DFT results

With transition-state theory on r²SCAN+rVV10, we obtain for the reaction MoCl5 → MoCl4* + Cl* at a full inhibitor layer of trimethoxy(propyl)silane (bound by Si(nPr)(OMe)3 → SiC5H13O2* + CH2O* + ½ H2; 2.0 per nm²), less one molecule per cell, on clean W(110) surface (1.48 nm² periodic slab, gas held at 10 Pa) (remark: not checked against measurements; from a constrained structure, not a true saddle; other bonds change too; the product can fall back, so it assumes a further step that takes 1 s; the reference layer relaxed to a lower form; with estimated vibrations) a log10(r_net / s⁻¹) per site at 250 °C, competing reactions neglected of -0.6, a log10(r_net / s⁻¹) per site at 400 °C, competing reactions neglected of -0.3 and a log10(r_net / s⁻¹) per site at 550 °C, competing reactions neglected of -0.1.
Calculations on the reaction RuO4 → RuO3* + O* at a full inhibitor layer of thiophene (bound by thiophene → C4H4S*; 2.5 per nm²), less one molecule per cell, on clean Ru(0001) surface (1.57 nm² periodic slab, gas held at 10 Pa) with transition-state theory on optB88-vdW//r²SCAN+rVV10 (remark: not checked against measurements; an unconfirmed saddle; other bonds change too; with estimated vibrations) yield a log10(r_net / s⁻¹) per site at 150 °C, competing reactions neglected of 4.3, a log10(r_net / s⁻¹) per site at 250 °C, competing reactions neglected of 4.2 and a log10(r_net / s⁻¹) per site at 350 °C, competing reactions neglected of 4.2.
Calculations on the reaction [C2H3O2]* + Hf(MeCp)2Me(OMe) → Me* + [C2H3O2]Hf(MeCp)2(OMe) (Hf(MeCp)2Me(OMe) = methoxo(methyl)bis(methylcyclopentadienyl)hafnium) at a full inhibitor layer of acetic acid (bound by AcOH + NH2* → C2H3O2* + NH3; 4.3 per nm²), less one molecule per cell, on amorphous Si3N4 with 4.3 NH2 and 4.3 NH per nm² (1.16 nm² cell, gas at 10 Pa) with transition-state theory on ωB97M-V//r²SCAN+rVV10 (remark: not checked against measurements; an unconfirmed saddle; its edge-sharing tetrahedra may be unusually reactive; one patch of a glass that a learned potential made; the slab has a lower form; with estimated vibrations) yield a log10(r_net / s⁻¹) per site at 150 °C, competing reactions neglected of -19.1, a log10(r_net / s⁻¹) per site at 250 °C, competing reactions neglected of -16.4 and a log10(r_net / s⁻¹) per site at 350 °C, competing reactions neglected of -14.6.
With transition-state theory on HSE06-D3(BJ)//r²SCAN+rVV10, we obtain for the reaction O-H* + SiMe2(NMe2)2 → O-SiMe2(NMe2)* + HNMe2 (SiMe2(NMe2)2 = bis(dimethylamino)dimethylsilane) on SiOCH, modeled as methylated amorphous SiO₂ with 2.8 Si-CH₃ and 1.4 OH per nm² (1.45 nm² periodic slab, gas held at 10 Pa) (remark: r2SCAN+rVV10 missed its lab check on sticking probabilities; one patch of a glass that a learned potential made; the slab may have a lower form) a log10(r_net / s⁻¹) per site at 150 °C, competing reactions neglected of -0.7, a log10(r_net / s⁻¹) per site at 250 °C, competing reactions neglected of -1.2, a log10(r_net / s⁻¹) per site at 350 °C, competing reactions neglected of -1.5 and a log10(r_net / s⁻¹) per site at 450 °C, competing reactions neglected of -1.7.